crystal; space group; theory; remark; E_mix (ref. ZrHfO4 and ZrSiO4, both I41/a) [meV atom⁻¹]
Zr2HfSiO8; I-4; AM05; doubtful: it includes the strain energy of another functional's geometry; -4.114